{"compound": "B2 TaRu", "space_group": "Pm-3m", "method": "AM05", "density of states within about 0.2 eV of the Fermi level [states/eV per atom]": 1.470, "mean Fermi velocity [10⁵ m/s]": 3.344}
{"compound": "tetragonal Fe5B2Si", "space_group": "I4/mcm, No. 140", "system": "-2.4% biaxial strain in the (001) plane", "method": "DFT-PBE", "strain normal to the (001) plane [%]": 2.582}
{"compound": "rhombohedral SnHf5N8", "space_group": "R-3m, No. 166", "method": "MACE-MPA-0 (machine-learned potential)", "volume [Å³/atom]": 13.2}
{"compound": "orthorhombic CrVO4 (chromium(III) vanadate)", "space_group": "Cmmm, No. 65", "method": "DFT-PBEsol", "formation energy [eV/atom]": -2.25}
{"compound": "hexagonal ordered In0.25Sc0.75N", "space_group": "P-6m2, No. 187", "method": "RPBE", "remark": "doubtful: it includes the strain energy of another functional's geometry", "formation energy [eV/atom]": -1.33}
{"compound": "rock-salt zirconium(III) nitride", "space_group": "Fm-3m, No. 225", "system": "+3% biaxial strain in the (001) plane, other dimensions held", "method": "DFT-PBEsol", "lowest optical phonon at the zone centre (negative if imaginary) [cm⁻¹]": 419.1}
{"compound": "Zr2CN", "space_group": "R-3m", "system": "+2% biaxial strain in the (0001) plane", "method": "DFT (LDA)", "calculated band gap [eV]": 0.00}
{"compound": "cubic MgAuF3", "space_group": "Pm-3m, No. 221", "method": "PET-MAD-S 1.6 (machine-learned potential)", "remark": "without LO-TO splitting", "highest zone-center phonon frequency [cm-1]": 525}
{"compound": "trigonal Ba3PbTa2O9", "space_group": "P-3m1, No. 164", "method": "MACE-MPA-0 (machine-learned potential)", "formation energy [eV/atom]": -2.85}
{"compound": "ordered W0.5Mo0.5S2", "system": "2D form", "method": "Stillinger-Weber (force field)", "lowest optical phonon at the zone centre (negative if imaginary) [cm⁻¹]": 141.7}
{"compound": "orthorhombic Mn3CuAu2Sn2", "space_group": "Amm2, No. 38", "system": "+2% uniaxial strain along [100]", "method": "DFT-PBE", "longest distance from Au to its first shell of neighbours [Å]": 3.087, "mean transverse strain [%]": -0.533}
{"compound": "Pb2ZrTiO6", "space_group": "I4mm", "system": "-1.5% biaxial strain in the (001) plane", "method": "PET-OMat-S (machine-learned potential)", "volume [Å³/atom]": 14.5}